trigonal UPdAs in P3̄m1, No. 164 was studied in r2SCAN (remark: the crystal is unstable), where its −ΔE_rxn with H2O(s) equals 2.28 eV per molecule.